Computed values

Mg4SnSiO8 in F-43m, no. 216, (001) plane strained biaxially by -1.6% by PBEsol => conduction-band effective mass 0.33 m₀